{"compound": "reactant complex of the gas-phase abstraction Cu(acac)2 + Cl → Cu(CH3C(O)CHC(CH2)O)(acac) + HCl", "system": "triplet; acac: acetylacetonate", "method": "ωB97X-D3(BJ)", "net spin population on the first reactant's atoms": 1.59}
{"compound": "the reactant complex of the gas-phase ligand exchange WHCl4 + AlH3 → WH2Cl3 + AlH2Cl", "system": "doublet", "method": "ωB97X-D3(BJ)", "net spin population on the first reactant's atoms": 0.99}
{"compound": "transition state of the gas-phase silylation Ni(Me-amd)2 + Si2H6 → Ni(Me-amd)(SiH3) + SiH3N(C(CH3)(NCH3))(CH3)", "system": "triplet path; Me-amd: N,N'-dimethylacetamidinate", "method": "ωB97X-D3(BJ)", "net spin population on the first reactant's atoms": 1.66}
{"compound": "transition state of the gas-phase ligand metathesis of NiCl2 with SiH2Cl2 yielding NiHCl and SiHCl3", "system": "triplet-state reaction, step 2 out of 2", "method": "ωB97X-D3(BJ)", "net spin population on the first reactant's atoms": 1.82}